Computed values

| formula | symmetry | functional | remark | result | experiment |
|---|---|---|---|---|---|
| FeTe | P63/mmc, hexagonal | r2SCAN meta-GGA | - | density 7.627 g/cm³; mean distance to the nearest neighbour 2.658 Å; lattice constant a 4.254 Å; lattice constant c 5.097 Å; mean distance from the Fe site to its 8 nearest neighbours 2.712 Å | a = 3.8, c = 5.651 Å (NiAs type, 298 K); FeTe (P4/nmm): density 6.8 g/cm³ |
| HfMo2VO8 | C222, orthorhombic | r2SCAN meta-GGA | not the ground state | density 6.013 g/cm³; mean distance to the nearest neighbour 1.977 Å; lattice constant a 5.479 Å; lattice constant b 10.06 Å; lattice constant c 5.506 Å; mean distance from the Mo site to its 6 nearest neighbours 2.012 Å | - |
| AuIn5 | Cmmm, orthorhombic | r2SCAN meta-GGA | - | density 8.781 g/cm³; mean distance to the nearest neighbour 3.052 Å; lattice constant a 4.434 Å; lattice constant b 13.18 Å; lattice constant c 4.989 Å; mean distance from the Au site to its 12 nearest neighbours 3.216 Å | - |
| MgPd2Zn | Pm-3m, cubic | r2SCAN meta-GGA | - | density 8.525 g/cm³; mean distance to the nearest neighbour 2.641 Å; lattice constant a 6.177 Å | - |
| SrSiOSe2 | P212121, orthorhombic | r2SCAN meta-GGA | - | density 4.056 g/cm³; mean distance to the nearest neighbour 2.073 Å; lattice constant a 4.637 Å; lattice constant b 8.300 Å; lattice constant c 12.32 Å; mean distance from the Si site to its 2 nearest neighbours 1.660 Å | - |
| Ge4SSeTe2 | I-42m | DFT (PBEsol) | - | density 4.813 g/cm³; mean distance to the nearest neighbour 2.619 Å; lattice constant a 5.481 Å; lattice constant c 15.09 Å; mean distance from the Ge site to its 4 nearest neighbours 2.707 Å | - |
| Al5N3PAs | C222, orthorhombic | HSE06 hybrid DFT | - | density 3.357 g/cm³; mean distance to the nearest neighbour 2.061 Å; lattice constant a 4.908 Å; lattice constant b 23.23 Å; lattice constant c 4.907 Å | - |
| Mg2Cu3ZnO6 | Pm, monoclinic | r²SCAN+rVV10 | - | density 5.726 g/cm³; mean distance to the nearest neighbour 1.961 Å; lattice constant a 3.100 Å; lattice constant b 4.053 Å; lattice constant c 9.297 Å; β of the conventional cell 95.91 ° | - |
| Sc3PbO | Pm-3m | r2SCAN meta-GGA | - | density 6.687 g/cm³; mean distance to the nearest neighbour 2.417 Å; lattice constant a 4.463 Å; mean distance from the Pb site to its 12 nearest neighbours 3.156 Å | - |
| Mg4Sc2N | I4/mmm, tetragonal | r2SCAN meta-GGA | - | density 2.289 g/cm³; mean distance to the nearest neighbour 2.364 Å; lattice constant a 4.090 Å; lattice constant c 17.44 Å; mean distance from the Sc site to its 9 nearest neighbours 3.255 Å | - |
| RbVOBr4 | C2, monoclinic | r²SCAN+D3(BJ) | - | density 4.032 g/cm³; mean distance to the nearest neighbour 2.334 Å; β of the conventional cell 108.8 ° | - |
| Co7Ni | P-6m2, hexagonal | r2SCAN meta-GGA | - | density 9.216 g/cm³; mean distance to the nearest neighbour 2.458 Å; lattice constant a 4.950 Å; lattice constant c 4.002 Å; mean distance from the Ni site to its 12 nearest neighbours 2.467 Å | - |